Calculated properties

[r²SCAN] TlF (Cmcm) (remark: doubtful: it includes the strain energy of another functional's geometry): relative energy vs. the Pbcm polymorph = 14.86 meV per atom